Computed values

Compound	Space group	Case	Method	Remark	Result
the gas-phase ion-pair formation e⁻ + GaCl2(NMe2) → GaCl2⁻ + NMe2⁺ (rearranged) + e⁻	-	-	CCSD(T)//ωB97X-D3(BJ)	not checked against measurements	thermochemical threshold energy at 0 K 5.97 eV
clean CoSi2(111) with the surface stacking sequence Si/Co/Si	-	intact adsorbed InMe3, at a coverage of 0.91/nm²	r²SCAN on r²SCAN+rVV10 geometries	at best metastable, as a reacted form is lower	work function with the adsorbate 5.46 eV
AlN (hexagonal, P63mc) with 6.25% C occupancy on the Al site (3.0×10²¹ cm⁻³)	-	periodic array of neutral dopants, undoped r2SCAN lattice, site symmetry m, no SOC	HSE06 on r²SCAN geometries	not checked against measurements	shift of the valence band edge on doping (aligned at the host's cores) -0.071 eV; spectral weight kept by the valence band edge 67 %; share of the valence band edge on C 1.1 %; spin splitting of the valence band edge (minority minus majority) 0.029 eV; shift of the conduction band edge on doping (aligned at the host's cores) -0.259 eV; spectral weight kept by the conduction band edge 68 %
cubic ordered In0.25Al0.75As	No. 215	iridium substitutional on aluminum (Ir_{Al}), atomically ordered alloy	HSE06	-	emission width at 300 K (hole capture at charge -1) 0.23 eV
cubic C (carbon)	No. 227	complex of a substitutional nitrogen atom and a substitutional germanium atom (N_{C}–Ge_{C}), charge +1, atom: C with 1 N at 1.52 Å and 3 C at 1.52 to 1.56 Å, 1.5 Å from the defect	HSE06 ΔSCF on r²SCAN geometries	such values missed their lab check; one k-point can split like atoms by about 0.3 eV	core-level C 1s binding-energy shift (relative to the perfect crystal) 2.28 eV
cubic cadmium(II) telluride	-	zirconium substitutional on cadmium (Zr_{Cd}), Δμ_i = 0 for all elements, relative to the elemental phases	HSE06	a hybrid suits this metal reservoir poorly; not checked against measurements	formation energy with Fermi level in mid gap 0.23 eV; most stable charge with Fermi level in mid gap 2 e; formation energy with Fermi level at valence band top (charge +2) -1.35 eV; formation energy with Fermi level at valence band top (charge +1) -0.55 eV; formation energy with Fermi level at valence band top (charge 0) 0.94 eV
gas-phase MoOCl4···SiH3OSiOSiH3 prereaction complex leading to MoO(SiCl(OSiH3)2)Cl3	-	singlet; second reactant: a molecular model of a twofold Si, which is a silylene; surface modeled: silica	ωB97X-D3(BJ)	-	Mo-Cl distance (bond that the reaction breaks) 2.31 Å; Mo-Cl Mayer bond order (bond that the reaction breaks) 1.05; Mo-Si distance (bond that the reaction forms) 2.83 Å; Mo-Si Mayer bond order (bond that the reaction forms) 0.52; Si-Cl distance (bond that the reaction forms) 3.26 Å; Si-Cl Mayer bond order (bond that the reaction forms) 0.00
metathesis reaction RuCl2(CO)3 + Al(CH3)3 → Ru(CH3)Cl(CO)3 + Al(CH3)2Cl in the gas phase	-	-	transition-state theory with Eckart tunneling on PW6B95-D3(BJ)//ωB97X-D3(BJ) (ωB97X-V for some structures)	not checked against measurements; in ωB97M-V at 300 °C it's limited by collisions, so only an upper bound; overstated, as the saddle lies below the reactants; the pair may be trapped as a complex	log10 of the rate constant in cm³ molecule⁻¹ s⁻¹ (100 °C, high-pressure limit) -9.5; log10 of the rate constant in cm³ molecule⁻¹ s⁻¹ (200 °C, high-pressure limit) -9.5; log10 of the rate constant in cm³ molecule⁻¹ s⁻¹ (300 °C, high-pressure limit) -9.4; log10 of the rate constant in cm³ molecule⁻¹ s⁻¹ (400 °C, high-pressure limit) -9.5
bulk ZnSe (F-43m) in which Ga substitutes for 6.25% of the Zn (N_Ga = 1.4×10²¹ cm⁻³)	-	periodic neutral impurities, r2SCAN lattice of the undoped host, spin-orbit coupling neglected	TASK on r²SCAN geometries	not checked against measurements; its carriers are neither clearly free nor bound	shift of the valence band edge on doping (aligned at the host's cores) -0.027 eV; spectral weight kept by the valence band edge 99 %; share of the valence band edge on Ga 0.5 %; spin splitting of the valence band edge (minority minus majority) 0.025 eV
excess Re atom in non-crystalline Ru50Ti50	-	initially placed in the largest voids and relaxed, averaged over sites	r2SCAN	a learned potential made the glass	Bader charge of Re (at rest) -0.90 e; Bader volume of Re (at rest) 19.9 Å³; magnetic moment of Re (at rest) 0 μB; distance from Re to its nearest atom (at rest) 2.41 Å
amorphous In-Ga-Zn-O (In:Ga:Zn = 1:4:1)	-	O atom (bonded to 3 Ga; to 1 In, 2 Ga and 1 Zn without the defect; 3.70 Å from the defect) at an O vacancy (charge +2; the missing O was bonded to 1 In, 1 Ga and 1 Zn; nearest metals Ga at 2.0 Å, Zn at 2.3 Å, In at 2.8 Å, Ga at 3.1 Å and Zn at 3.1 Å)	HSE06 on r²SCAN geometries	such values missed their lab check; a learned potential made the glass; includes a lasting rearrangement of the glass	quadrupole coupling C_Q of ¹⁷O 4.32 MHz
F on O's site in amorphous In-Ga-Zn oxide (In:Ga:Zn = 4:2:3)	-	at an O site originally bonded to Ga at 1.89 Å, Ga at 1.92 Å, In at 2.29 Å, In at 2.30 Å	HSE06 (relaxed in HSE06)	a learned potential made the glass; not checked against measurements; one site in one model	Fermi level, counted upwards from the conduction band minimum, at which the ion takes two electrons and parts into a neutral O vacancy and a distant ion (charge +1) 0.89 eV
rutile titanium(IV) oxide	No. 136	molybdenum substitutional on titanium (Mo_{Ti}), charge -1, spin 3/2, about D2h symmetry, nucleus: Ti with 6 O at 1.92 to 2.00 Å, 3.56 Å from the atom with the most spin, mean of 4 alike	PBEsol on HSE06 geometries	hardly checked against measurements for such a metal; the orbital term is left out, and may be large	axial ⁴⁷Ti hyperfine coupling b (A∥ = a + 2b) -0.34 MHz
orthorhombic (Pca2_1) Hf0.5Zr0.5O2(001) ferroelectric capacitor with Ta-terminated TaN(111) electrodes at zero bias	-	single-domain ordered alloy with 8 cation layers, abrupt contacts to rock-salt TaN strained to the film's lattice, zero of polarization at cubic fluorite, polarized away from the top contact, where 1/2 H is added per outermost cation	HSE06 band edges on the r²SCAN+rVV10 line-up	this method missed its lab check	electron barrier (interface that the polarization points away from) 1.33 eV; electron barrier (interface that the polarization points toward) 2.26 eV; hole barrier (interface that the polarization points away from) 4.46 eV; hole barrier (interface that the polarization points toward) 3.53 eV
reaction Al(CH3)2BrCl* + ZrBr3* → Zr(CH3)Br3* + Al(CH3)BrCl* on Al-terminated D023-ZrAl3(110)	-	-	harmonic transition-state theory on rev-vdW-DF2	this method missed its lab check on barriers; further bonds break past the saddle	log10 of the forward rate constant in s⁻¹ (200 °C, per site at unit coverages) -2.0; log10 of the forward rate constant in s⁻¹ (300 °C, per site at unit coverages) 0.5; log10 of the forward rate constant in s⁻¹ (400 °C, per site at unit coverages) 2.2; log10 of the backward rate constant in s⁻¹ (300 °C, per site at unit coverages) -6.4
pristine (111) facet of Pd	-	ordered monolayer of the thiol C8H18S (R-SH → RS* + ½ H2, R = octyl), 4.36 × 10¹⁴ molecules/cm², 2 per cell	optB88-vdW on rev-vdW-DF2 geometries	not checked against measurements; r2SCAN+rVV10's magnetism here may be an artefact; noisy by about 0.05 eV	work function of the uncoated surface 5.57 eV
unsaturated bond on a Si atom bonded to three C atoms, close to the interface of SiO2 on 4H-SiC(1-100)	-	0.2 Å into the 4H-SiC from interface 1, total charge 0, reaction: Si• + H2O → Si-OH + H	r²SCAN+rVV10	one path at one site in one model; the products have a lower arrangement; not checked against measurements	energy of the final state relative to the neutral dangling bond alone and H2O in the gas -0.18 eV
alpha-beryllium monoxide	-	complex of hydrogen in an interstitial position and a beryllium vacancy (H_{i}–V_{Be}), charge -1, Cs symmetry, local vibrational mode: the 2nd highest of 3, a bend or wag of H across its bond to O	PBEsol at r²SCAN's lattice	may lie within the host's longitudinal optical band	harmonic wavenumber 1082 cm-1
hexagonal VSi2 (vanadium disilicide)	No. 180	isolated 1.05 nm thick (0001) slab, 5-atomic-layer film with current flowing along [10-10] at 300 K	PBEsol on rescaled r²SCAN geometries	not checked against measurements	ballistic conductance per width 5.69 G₀/nm; ballistic conductance per cross-sectional area 0.419 ×10¹⁵ S/m²; ratio to the bulk's ballistic conductance per area 0.988; ratio to the bulk's conductivity (at the same constant relaxation time) 1.03; share of the ballistic conductance in the majority spin channel 46 %
the reaction AlH3(N(CH3)3)* → AlH3* + N(CH3)3* on Al/Ni-terminated NiAl(110) precovered with 3.0 (EtCp) per nm²	-	1.64 nm² cell	RPBE//rev-vdW-DF2	the layer rearranges into a higher form than its reference, and a lower one may exist; any barrier to entering the layer is left out; only an estimate, as no saddle converged	energy of the transition state relative to the gas-phase reactant 0.89 eV
bulk AlAs (F-43m) in which Si substitutes for 6.25% of the As (N_Si = 1.4×10²¹ cm⁻³)	-	periodic neutral impurities, r2SCAN lattice of the undoped host, spin-orbit coupling neglected	TASK on r²SCAN geometries	the same calculation in HSE06 missed its lab check; the mass is rough, as the band is strongly mixed	optical effective mass of the holes 0.562 m_e; unscreened plasma energy 1.83 eV
α-cristobalite SiO2(101) with 4.9 single silanols per nm²	-	reaction O-AlMe2* + glycol → O-AlMe(OCH2CH2OH)* + CH4 (co-reactant's ligand exchange; following O-H* + AlMe3 → O-AlMe2* + CH4; the grafted Al is bonded to one O and one OH of the surface), 1.63 nm² cell	rev-vdW-DF2//r²SCAN+rVV10	not checked against measurements; includes a rearrangement of the surface	adsorption energy before reaction (negative if bound) -1.24 eV
(0001) face of beta-Si3N4 bearing 6.0 OH and 6.0 NH species per square nanometre	-	Hf atom (in C11H24HfN3; bonded to 3 N and 5 C, and to O of the surface) of reacted HfCp(NMe2)3 (turned into C11H24HfN3 (with H from the slab, on O)), at a coverage of 0.67/nm²	PBEsol ΔSCF on r²SCAN+rVV10 geometries	not checked against measurements; the surface is metastable, as it has a lower form; other products may be lower; less sure for a transition metal in a compound	core-level Hf 4f7/2 binding-energy shift (relative to Hf bonded to 3 N and 5 C in gaseous HfCp(NMe2)3) 0.64 eV
interstitial H near the interface of SiO2 on relaxed Si0.25Ge0.75(001)	-	8.7 Å into the Si0.25Ge0.75 from interface 1, bonded to 1 Ge + 1 Si at charge +1, bonded to 1 Si at charge -1	HSE06	one site in one model; a metastable level; its depth differs with its charge; this method missed its lab check	transition level above valence band of Si0.25Ge0.75 (+1/0) 0.63 eV; transition level below conduction band of Si0.25Ge0.75 (+1/0) 0.20 eV; transition level above valence band of amorphous SiO2 (+1/0) 5.00 eV; transition level below conduction band of amorphous SiO2 (+1/0) 2.47 eV; transition level above valence band of Si0.25Ge0.75 (0/-1) 0.21 eV; transition level below conduction band of Si0.25Ge0.75 (0/-1) 0.62 eV
nitrogen transfer from CH2N* to the Sc/Si-terminated ScSi(010) surface (c < a < b axis convention) to give CH2* and N*	-	-	harmonic transition-state theory on optB88-vdW//rev-vdW-DF2	the same calculation in rev-vdW-DF2 missed its lab check on barriers	log10 of the forward rate constant in s⁻¹ (200 °C) 0.7; log10 of the forward rate constant in s⁻¹ (300 °C) 2.8; log10 of the forward rate constant in s⁻¹ (400 °C) 4.3; log10 of the backward rate constant in s⁻¹ (300 °C, per site at unit coverages) 3.7
oxygen vacancy in amorphous mixed In–Ga oxide, metal ratio In:Ga = 1:1	-	sample #2, 180 atoms	HISS	a learned potential made the glass; not checked against measurements; corrected for the glass's own relaxation	long-range migration barrier from the deepest site (charge +2) 1.70 eV
V2AlC	P63/mmc	In migration by the vacancy mechanism, on Al's site, paired with a vacancy of Al	PBEsol on r²SCAN geometries	not checked against measurements; activation energies built on it missed their lab check	migration barrier (within the (001) plane) 0.78 eV; top of the highest hop in which the guest moves (above the lowest guest-vacancy pair) 0.63 eV
Ti3SiC2	P63/mmc	Cd migration by the interstitial mechanism	PBEsol on r²SCAN geometries	not checked against measurements	migration barrier (within the (001) plane) 0.55 eV; solution energy at the highest saddle (against bulk Cd) 2.91 eV
gas-phase dissociative electron attachment e⁻ + CoCp(SMe2) → CoCp⁻ + Me2S	-	-	ωB97M-V//ωB97X-D3(BJ)	not checked against measurements; a structure keeps a stray imaginary mode	thermochemical threshold energy at 0 K 0.69 eV
the gas-phase ligand exchange MoO2Cl2 + GeH4 → MoH(O)2Cl + GeH3Cl	-	-	ωB97M-V//ωB97X-D3(BJ)	not checked against measurements	reaction enthalpy at 298 K 54.8 kJ/mol; Gibbs energy of reaction at 100 °C and 1 bar 46.1 kJ/mol; Gibbs energy of reaction at 200 °C and 1 bar 43.7 kJ/mol; Gibbs energy of reaction at 300 °C and 1 bar 41.2 kJ/mol; Gibbs energy of reaction at 400 °C and 1 bar 38.8 kJ/mol
hafnon (hafnium(IV) silicate)	-	complex of an yttrium substitutional on hafnium and a silicon-on-hafnium antisite (Y_{Hf}–Si_{Hf}), charge -2, spin 1/2, about C1 symmetry, nucleus: O with 2 Si at 1.65 to 1.75 Å and 1 Hf at 2.31 Å, 1.75 Å from the atom with the most spin	r²SCAN on HSE06 geometries	in a test radical the isotropic part was over 25% off the all-electron value	isotropic ¹⁷O hyperfine coupling a -73.8 MHz; axial ¹⁷O hyperfine coupling b (A∥ = a + 2b) -7.21 MHz
hydroxylated β-Ga2O3(010), with 5.8 terminal OH and 5.8 bridging OH per nm²	-	reaction O-Sn(tBu)(NMe2)2* + H2O → O-Sn(tBu)(NMe2)(OH)* + HNMe2 (co-reactant's ligand exchange; following O-H* + Sn(tBu)(NMe2)3 → O-Sn(tBu)(NMe2)2* + HNMe2; the grafted Sn is bonded to one O and one OH of the surface), 1.37 nm² cell	ωB97M-V//r²SCAN+rVV10	not checked against measurements	adsorption energy before reaction (negative if bound) -0.77 eV; reaction energy (from the separated reactants to the separated products) 0.25 eV; reaction energy (from the separated reactants to the separated products, at the best site found) -0.46 eV; reaction energy (from the separated reactants to the adsorbed products, before desorption) -0.08 eV; desorption energy of the gaseous product 0.33 eV